Within r2SCAN with semicore states, an O atom (bonded to 1 Ga and 2 Zn at 1.80 to 1.92 Å) in InGaZnO4 in a low-density amorphous state at 5.24 g/cm³ (undefected host, quenched structure no. 8) (remark: such values missed their lab check; a learned potential made the glass) is found to have a quadrupole coupling C_Q of ¹⁷O of -4.32 MHz.